compound; symmetry; method; computed direct band gap with SOC [eV]
Tl2CaCeS4; P2/m; r2SCAN+rVV10; 0.45